Calculated properties

According to transition-state theory on RPBE with r2SCAN+rVV10's prefactor, a lone Ta adatom at a step of Pt(100) whose edge runs along a close-packed row (remark: the same calculation in r2SCAN+rVV10 missed its lab check on barriers; the adatom is metastable, as it's lower once it enters or rearranges the surface) has a hop-over (roll-over) step-descent rate per path at 25 °C of 6.3e-25 s⁻¹, a hop-over (roll-over) step-descent rate per path at 100 °C of 1.5e-17 s⁻¹, a hop-over (roll-over) step-descent rate per path at 250 °C of 3.8e-09 s⁻¹ and a hop-over (roll-over) step-descent rate per path at 400 °C of 0.00017 s⁻¹.
According to RPBE at r2SCAN's lattice, interstitial P in cubic indium phosphide (#216) (charge -1, C2 symmetry, local vibrational mode: the 3rd highest of 4 found about its light atoms, in a phonon gap) (remark: its lab check passed, but had no case like this; may depend on the cell's size and k-points) has a wave number within the harmonic approximation of 261 cm⁻¹.
At the r2SCAN molecular dynamics level, the recoil ejection of SiF from the surface of Cl-terminated Si(111) (initially one Cl per surface Si) with 0.9 Cl atoms per nm² replaced by F (SiF group with 3 Si–Si bonds to the solid and its Si at 2.07 Å below the outermost atom, launched as a whole with 7.732 eV along the outward normal, 1.15 nm² surface cell, T = 0 K, single trajectory) shows a potential energy change at 9.38 fs of 0.91 eV, a potential energy change at 19.89 fs of 2.80 eV, a potential energy change at 33.26 fs of 4.57 eV, a potential energy change at 49.62 fs of 5.22 eV, a potential energy change at 67.88 fs of 5.49 eV and a potential energy change at 90.71 fs of 6.29 eV.
According to r2SCAN+rVV10, the reaction Si-H + HCl → Si-Cl + H2 of one molecule with one Si-H bond in a-Si:H supercell of composition H12Si108 (hydrogen atomic fraction 10%) (at one 1.49 Å bond picked for a low transition state, with the attacked Si bonded to H at 1.49, Si at 2.40, Si at 2.44 and Si at 2.47 Å, and the leaving H to 1 Si, at the transition state) (remark: a learned potential made the glass; other bonds change too; the highest of 2 saddles; a higher saddle may lie on the way) has a Bader effective charge of the Si being attacked of 0.19 e, a net Bader charge on the departing H of -0.27 e, a QTAIM charge of the molecule's Cl atom of -0.66 e and an atoms-in-molecules (AIM) net charge of the transferred hydrogen of 0.19 e.
At the HSE level, polar orthorhombic (Pca21) Hf0.75Zr0.25O2 with Si on 6.25% of the cation sites (stress-free, one quasi-random Hf23Zr7Si2O64 cell) (remark: not checked against measurements) shows a mean electronic dielectric constant of 4.39.
At the r2SCAN-D4//ωB97X-D3(BJ) level, the gas-phase dissociative ionization e⁻ + GeMe3(NiPr2) → GeMe3⁺ + NiPr2 + 2 e⁻ (remark: not checked against measurements) shows a 0 K thermochemical limit for the reaction of 9.15 eV.
At the r2SCAN+rVV10//rev-vdW-DF2 level, the elementary step RhCl(CO)2* → Rh(CO)2* + Cl* on the I-precovered (7.6 per nm²) Si-terminated RhSi(011) surface of MnP type, axes b < a < c (1.58 nm² of surface per periodic cell) (remark: the same calculation in rev-vdW-DF2 missed its lab check on clean surfaces' barriers; the saddle is mainly another motion than the bond's breaking; it binds differently on the clean surface) shows a change in apparent activation energy relative to the clean surface, both measured from the gas phase of 3.43 eV.
At the LDA on PBEsol geometries level, Al randomly substituted for Ni in trinickel aluminide (#221) (defect concentration 8% on the Ni sublattice, 5.8 per 100 sites overall, FM starting configuration) (remark: any ferromagnetism of this host is weak, and may not be real) shows a Fermi-level DOS per atom of 0.71 states/(eV atom).
At the r2SCAN+rVV10//rev-vdW-DF2 level, the elementary step Hf(NH)F4* → HfF4* + NH* on HfN(100) with mixed Hf/N termination (remark: this method puts whole depositions too far uphill) shows a reaction energy for separately adsorbed reactants and products of 2.03 eV.
At the r2SCAN ΔSCF on r2SCAN+rVV10 geometries level, an N atom (in C9H17N2Zr; bonded to 2 C and Zr) of reacted ZrCp(NMe2)3 (split into C9H17N2Zr (on Si and Ti) and C2H6N (on Ti)) on bare C54-TiSi2(001) (coverage 0.64 per nm²) (remark: its lab check passed, but had no case like this; the thin slab distorts; the surface is metastable, as it has a lower form; other products may be lower) shows a N 1s binding energy (referenced to the Fermi level, calibrated to one measured line) of 397.83 eV.
At the r²SCAN level, an additional O atom in a-Hf41Si11N48 (mean over cells, migration-limiting transition state of the easiest endless route) (remark: a learned potential made the glass) shows a r_min from O to the host of 1.73 Å and an oxygen coordination number of 3.3.
At the PW6B95-D3(BJ)//ωB97X-D3(BJ) level, the reactant complex of the gas-phase protolysis Ni(dmap)2 + CH3OH → Ni(CH3O)(dmap) + Hdmap (singlet; Hdmap: 1-dimethylamino-2-propanol, dmap: 1-dimethylamino-2-propoxide) (remark: not checked against measurements) shows a H − H(separated reactants) at 298 K of -42.6 kJ mol⁻¹.
At the RPBE//r2SCAN+rVV10 level, the reaction Zn* + 2 Cl* + 2 H2O(g) → Zn vacancy + Zn(OH)2(g) + 2 HCl(g) at a top Zn atom (originally bonded to 4 Cl) on δ-ZnCl2(100) (1.82 nm² cell) (remark: r2SCAN+rVV10 missed its lab check on which materials etch) shows an overall energy of reaction per atom etched of 3.02 eV.
According to ωB97X-D3(BJ), gaseous CoCl2(AsH3)⁻ (triplet, in loosely held pieces, anion of: (arsine)dichlorocobalt) has a Hirshfeld partial charge on cobalt of -0.07 e, a minimum Hirshfeld charge on a single Cl atom of -0.44 e, a maximum Hirshfeld partial charge among the Cl atoms of -0.40 e, a Hirshfeld ρs(Co) of 1.93 and a Hirshfeld spin population on each Cl atom of 0.04.
At the HSE level, the complex formed by a N substitutional on O and a N substitutional on O in anatase titanium dioxide (#141) (charge -1, spin 1/2, about C1 symmetry, nucleus: N with 3 Ti at 1.96 to 2.05 Å, part of the defect and with the most spin) (remark: this charge is never the stable one) shows an isotropic hyperfine parameter A_iso of ¹⁴N of 19.9 MHz, a ¹⁴N dipolar HFCC A_dip (A∥ = A_iso + 2A_dip) of 33.9 MHz, a ¹⁴N NQCC of 5.62 MHz, a η_EFG of 0.02, an integrated spin magnetization in the atom's Voronoi volume of 0.781 electrons and a s-orbital spin population in the atom's PAW sphere of 0.017 electrons.
According to GGA-PBEsol, interstitial La diffusion in α-quartz germanium dioxide (path: the lowest for long-range travel along one line, charge +3) (remark: a rival form or path lies close; depends on the cell's size; not checked against measurements) has a migration volume ΔVm = ∂Em/∂P of -2.8 Å^3, a ∂Em/∂ε_biax in the (001) plane, tensile strain positive of -8 meV/%, a min. dE_m/dε over orientations (uniaxial stress ∥ [100], tensile ε > 0) of -97 meV/% and a (∂Em/∂ε)_max over orientations, uniaxial stress along [100], tension positive of 45 meV/%.
At the ωB97M-V/SMD//B3LYP-D4 with 12 explicit outer waters level, aqueous [Cu(C2H8N2)3]²⁺ (octahedral, doublet, ligand bound by 6 amine N; ligand, in any protonation state: ethylenediamine) shows a total outer-water charge (IAO) of 0.18 e.
At the r2SCAN+rVV10 level, the reaction Mg-O + HF → Mg-F + H-O of one molecule with one Mg-O bond in vitreous MgAl2O4 (one reaction site selected for a low transition state, bond length 2.01 Å, 5 O on the attacked Mg, 2 Al and 1 Mg on the leaving O, angles to that bond at O of 98° and 151°) (remark: a learned potential made the glass; other bonds change too; the attacked bond doesn't fully break) shows a zero-point vibrational energy correction to the reaction energy (isolated molecule and bare glass as reactants) of 0.10 eV.
According to TASK, Zn on Al's site near the interface of amorphous Al2O3 on amorphous In3GaZn2O8 (2.3 Å into the amorphous Al2O3 from interface 2, at a site bonded to 4 O) (remark: one site in one model; one charge is only metastable; the glass itself may hold the carrier; the same calculation in HSE06 missed its lab check) has a Fermi level above the amorphous In3GaZn2O8 VBM at which charge states 0 and -1 have equal formation energy of -0.28 eV.
According to binary-encounter-Bethe (BEB) theory on G0W0 levels//ωB97X-D3(BJ), gaseous SnMe(OMe) (name: methoxo(methyl)tin) (remark: not checked against measurements) has a Maxwellian EII rate coefficient at kT_e = 2 eV of 5.7e-16 m³/s, a Maxwellian EII rate coefficient at kT_e = 3 eV of 3.8e-15 m³/s, a Maxwellian EII rate coefficient at kT_e = 5 eV of 2.1e-14 m³/s and a Maxwellian EII rate coefficient at kT_e = 10 eV of 9.8e-14 m³/s.
At the r²SCAN level, an O atom (bonded to 1 Ga and 2 Zn; 2.58 Å from the defect) at interstitial H (charge -1; as H on metal; nearest metals Zn at 1.6 Å, Zn at 2.0 Å, Zn at 3.2 Å, Ga at 3.2 Å and Zn at 3.5 Å) in amorphous ternary oxide containing gallium and zinc in a mole ratio of 1 to 1 (remark: such values missed their lab check; a learned potential made the glass; usually not the lowest form at this charge) shows a ¹⁷O quadrupolar coupling constant C_Q of 4.92 MHz and a quadrupolar asymmetry of 0.38.
According to rev-vdW-DF2, a neighbouring Nb_W + P_Se defect pair in a free-standing 2H-WSe2 monolayer (remark: depends on the cell's size; not checked against measurements) has a formation energy when neutral (from bcc Nb, black P, bcc W and solid Se) of 0.65 eV.
At the HSE level, an Os substitutional on Hf in monoclinic hafnium oxide (#14) (charge +3, spin 1/2, about C1 symmetry, nucleus: O with 1 Os at 1.83 Å and 2 Hf at 2.27 to 2.28 Å, 1.83 Å from the atom with the most spin) shows an isotropic hyperfine parameter a for ¹⁷O of 0.83 MHz, an A_dip(¹⁷O) (A∥ = A_iso + 2A_dip) of -13.3 MHz, a ¹⁷O quadrupolar coupling constant CQ of 6.31 MHz, a η_EFG of 0.45, an integrated spin magnetization in the atom's Voronoi volume of 0.021 electrons and a l = 1 component of the spin population in the atom's PAW sphere of 0.004 electrons.
According to RPBE//r2SCAN+rVV10, the reaction O-H* + In(acac)3 → O-In(acac)2* + Hacac (first ligand exchange) on hydroxylated β-Ga2O3(010) with a terminal-OH coverage of 5.8 per nm² and a bridging-OH coverage of 5.8 per nm² (cell cross-section 1.37 nm² parallel to the surface) (remark: r2SCAN+rVV10 missed its lab check on barriers; crowded by its periodic images; the saddle may be that of another motion) has an activation energy from the adsorbed state of 0.67 eV, an apparent activation energy (TS relative to the separated reactants) of 2.09 eV and a reverse barrier (from the adsorbed state) of 0.38 eV.
According to RPBE, Ir self-diffusion along the Σ5 (210)[001] symmetric tilt grain boundary in fcc Ir (remark: the same calculation in r2SCAN missed its lab check) has an Ea along [001], with any defect formation energy included of 2.44 eV, an Ea along [1-20], with any defect formation energy included of 2.71 eV and a minimum activation energy over directions, referenced to bulk diffusion of -1.63 eV.
At the r2SCAN on HSE06 geometries level, the complex formed by an Al substitutional on Hf and H in an interstitial position in HZO (#7) (polar orthorhombic phase, Hf and Zr in alternate (001) planes, charge -1, spin 1/2, about C1 symmetry, nucleus: Zr with 7 O at 2.07 to 2.25 Å, 3.54 Å from the atom with the most spin) (remark: not checked against measurements; this charge is never the stable one) shows a ⁹¹Zr quadrupole coupling constant CQ of -26.1 MHz.
At the optB86b-vdW level, a bilayer of GaSe-type GaInS2 (S-Ga-In-S from the bottom) on HfSe2 sliding from AbC AbbA to AbC BccB stacking (anion positions in capital letters, lowest plane first, strained to remove the lattice mismatch) (remark: not checked against measurements) shows an in-plane lattice parameter a of 3.726 Å, a change in the potential step ΔV = V(vacuum above) − V(vacuum below) of -28.6 mV and a switchable 2D sheet polarization (half the size of the change in dipole per area normal to the plane) of 0.127 pC/m.
At the PBEsol on HSE06 geometries level, Ir on Ga's site in wurtzite GaN (P63mc) (charge 0, spin 1, about Cs symmetry, nucleus: Ga with 4 N at 1.93 to 1.95 Å, 3.15 Å from the atom with the most spin, mean of 2 alike) (remark: the isotropic part lacks core polarization) shows an A_iso(⁶⁹Ga) of 17.8 MHz and a b(⁶⁹Ga) (axial hf term, A∥ = a + 2b) of -1.45 MHz.
At the r2SCAN+rVV10 level, a C atom (in C4H10BO2; bonded to 3 H and C; one of 2 alike) of the adsorbed product of the step O-H* + B(OEt)3 → O-B(OEt)2* + EtOH on α-cristobalite SiO2(101) with 4.9 single silanols per nm² (coverage 0.61 per nm²) (remark: the product may have lower forms) shows a d_C-H of 1.09 Å, a r(C-C) of 1.51 Å and a vertical distance above the highest heavy atom of the adsorbate-free surface of 1.7 Å.
At the rev-vdW-DF2//r2SCAN+rVV10 level, HCl-modified α-MoO3(010) (7.0 molecules/nm² adsorbed on the bare surface) (simulation cell with a 1.29 nm² cross-section parallel to the surface) (remark: a rebuilt layer, which a real surface needn't reach; the slab may be too thin) shows a ΔV_vac relative to the unmodified surface, referenced to the bulk-like potential in the slab interior of -0.68 eV.
At the ωB97M-V//ωB97X-D3(BJ) level, the product complex of the gas-phase ligand exchange RhH2Cl + SiH4 → RhH3 + SiH3Cl (singlet) (remark: not checked against measurements) shows a H − H(separated reactants) at 298 K of -147.3 kJ mol⁻¹.
At the r2SCAN-D4//ωB97X-D3(BJ) level, the bimolecular gas-phase exchange Mo(CH3)F5 + Al(CH3)3 → Mo(CH3)2F4 + Al(CH3)2F (remark: not checked against measurements) shows an enthalpy change of the reaction at 298 K of -94.5 kJ mol⁻¹.